{"compound": "(001)-oriented magnesium surface", "space_group": "#225", "system": "15.8 Å film", "method": "GGA-PBEsol", "density of states within about 0.2 eV of the Fermi level [states/eV per atom]": 0.541}
{"compound": "(0001)-oriented Ni3Sn surface", "space_group": "#194", "system": "4.3 Å film", "method": "GGA-PBE", "density of states within about 0.2 eV of the Fermi level [states/eV per atom]": 1.456}